{"compound": "gas-phase dissociative electron attachment e⁻ + AuMe(PF3) → AuMe + PF3⁻", "method": "r2SCAN-D4//ωB97X-D3(BJ)", "remark": "not checked against measurements", "thermodynamic energy threshold E_thr at 0 K [eV]": 1.78}
{"compound": "gas-phase dissociative electron attachment e⁻ + PtCp(OH) → Pt(OH) + Cp⁻", "method": "PBE0-D3(BJ)//ωB97X-D3(BJ)", "remark": "not checked against measurements", "thermodynamic energy threshold E_thr at 0 K [eV]": 1.65}
{"compound": "gas-phase dissociative electron attachment e⁻ + SeH(OtBu) → SeH + OtBu⁻", "method": "ωB97M-V//ωB97X-D3(BJ)", "remark": "not checked against measurements", "thermodynamic energy threshold E_thr at 0 K [eV]": 0.38}
{"compound": "the gas-phase dissociative ionization e⁻ + InOI → InI + O⁺ + 2 e⁻", "method": "PBE0-D3(BJ)//ωB97X-D3(BJ)", "remark": "not checked against measurements", "thermodynamic energy threshold E_thr at 0 K [eV]": 16.04}
{"compound": "ionizing electron–Cr(PF3)2 collision in the gas phase that yields the Cr(PF3) cation, a neutral PF3 fragment and 2 free electrons", "method": "ωB97M-V//ωB97X-D3(BJ)", "remark": "not checked against measurements", "thermodynamic energy threshold E_thr at 0 K [eV]": 6.25}
{"compound": "ion-pair dissociation of gaseous Si(OH) into Si⁺ and OH⁻ by electron impact", "method": "PBE0-D3(BJ)//ωB97X-D3(BJ)", "remark": "not checked against measurements", "thermodynamic energy threshold E_thr at 0 K [eV]": 11.57}
{"compound": "appearance of H⁺ from gaseous SiH2(OH) under electron impact (co-products: SiH(OH) + 2 e⁻)", "method": "CCSD(T)//ωB97X-D3(BJ)", "remark": "not checked against measurements", "thermodynamic energy threshold E_thr at 0 K [eV]": 15.94}
{"compound": "dissociative attachment of a free electron to MoSF (gas phase, products MoF⁻ and S)", "method": "PBE0-D3(BJ)//ωB97X-D3(BJ)", "remark": "not checked against measurements; a ground state's spin is unsure", "thermodynamic energy threshold E_thr at 0 K [eV]": 3.84}
{"compound": "the gas-phase dissociative electron attachment e⁻ + TaOI → TaO + I⁻", "method": "B2GP-PLYP-D3(BJ)//ωB97X-D3(BJ)", "remark": "not checked against measurements; a ground state's spin is unsure", "thermodynamic energy threshold E_thr at 0 K [eV]": 0.09}
{"compound": "electron-attachment-induced NCO loss from gas-phase Hf(NCO)3 giving Hf(NCO)2⁻", "method": "B2GP-PLYP-D3(BJ)//ωB97X-D3(BJ)", "remark": "not checked against measurements", "thermodynamic energy threshold E_thr at 0 K [eV]": 4.16}
{"compound": "gas-phase dissociative ionization e⁻ + Ir(NMe2) → Ir + NMe2⁺ + 2 e⁻", "method": "PBE0-D3(BJ)//ωB97X-D3(BJ)", "remark": "not checked against measurements; a ground state's spin is unsure; the ion is taken intact, though it has a lower isomer", "thermodynamic energy threshold E_thr at 0 K [eV]": 11.41}
{"compound": "gas-phase dissociative ionization e⁻ + HfCl2(OMe) → HfCl2 + OCH3⁺ (rearranged) + 2 e⁻", "method": "ωB97M-V//ωB97X-D3(BJ)", "remark": "not checked against measurements", "thermodynamic energy threshold E_thr at 0 K [eV]": 12.25}
{"compound": "the gas-phase dissociative electron attachment e⁻ + ZrI2 → ZrI + I⁻", "method": "CCSD(T)//ωB97X-D3(BJ)", "remark": "not checked against measurements; a ground state's spin is unsure", "thermodynamic energy threshold E_thr at 0 K [eV]": 1.02}
{"compound": "the gas-phase dissociative ionization e⁻ + InCl(OH)2 → InCl(OH)⁺ + OH + 2 e⁻", "method": "CCSD(T)//ωB97X-D3(BJ)", "remark": "not checked against measurements", "thermodynamic energy threshold E_thr at 0 K [eV]": 11.51}
{"compound": "dissociative electron ionisation of isolated ScCl2(SH) (products: ScCl2, SH⁺, 2 e⁻)", "method": "ωB97M-V//ωB97X-D3(BJ)", "remark": "not checked against measurements", "thermodynamic energy threshold E_thr at 0 K [eV]": 14.26}
{"compound": "gas-phase ion-pair process e⁻ + As(NH2)2 → As(NH2)⁺ + NH2⁻ + e⁻", "method": "CCSD(T)//ωB97X-D3(BJ)", "remark": "not checked against measurements", "thermodynamic energy threshold E_thr at 0 K [eV]": 9.57}
{"compound": "the gas-phase dissociative ionization e⁻ + TaCl5(NMe3) → TaCl5⁺ + NMe3 + 2 e⁻", "method": "B2GP-PLYP-D3(BJ)//ωB97X-D3(BJ)", "remark": "not checked against measurements", "thermodynamic energy threshold E_thr at 0 K [eV]": 11.46}
{"compound": "electron-impact cracking of GeI3 gas to GeI2⁺ + I + 2e⁻", "method": "PBE0-D3(BJ)//ωB97X-D3(BJ)", "remark": "not checked against measurements", "thermodynamic energy threshold E_thr at 0 K [eV]": 10.07}
{"compound": "gas-phase dissociative electron attachment e⁻ + SiH2(OEt)2 → SiH2(OEt)⁻ + OEt", "method": "r2SCAN-D4//ωB97X-D3(BJ)", "remark": "not checked against measurements; a structure keeps a stray imaginary mode", "thermodynamic energy threshold E_thr at 0 K [eV]": 3.49}
{"compound": "the gas-phase dissociative ionization e⁻ + Ti(C5Me5)(OMe)2 → Ti(OMe)2 + C5Me5⁺ + 2 e⁻", "method": "B2GP-PLYP-D3(BJ)//ωB97X-D3(BJ)", "remark": "not checked against measurements", "thermodynamic energy threshold E_thr at 0 K [eV]": 10.74}
{"compound": "appearance of F⁺ from gaseous HfHF2 under electron impact (co-products: HfHF + 2 e⁻)", "method": "CCSD(T)//ωB97X-D3(BJ)", "remark": "not checked against measurements", "thermodynamic energy threshold E_thr at 0 K [eV]": 24.29}
{"compound": "dissociative electron ionisation of isolated Al(SH)3 (products: Al(SH)2, SH⁺, 2 e⁻)", "method": "CCSD(T)//ωB97X-D3(BJ)", "remark": "not checked against measurements", "thermodynamic energy threshold E_thr at 0 K [eV]": 14.32}
{"compound": "gas-phase ion-pair formation e⁻ + Mo(iPr)Cl5 → Mo(iPr)Cl4⁺ (rearranged) + Cl⁻ + e⁻", "method": "B2GP-PLYP-D3(BJ)//ωB97X-D3(BJ)", "remark": "not checked against measurements", "thermodynamic energy threshold E_thr at 0 K [eV]": 5.86}
{"compound": "gas-phase ion-pair dissociation e⁻ + IrCl3 → IrCl2⁺ + Cl⁻ + e⁻", "method": "CCSD(T)//ωB97X-D3(BJ)", "remark": "not checked against measurements", "thermodynamic energy threshold E_thr at 0 K [eV]": 8.85}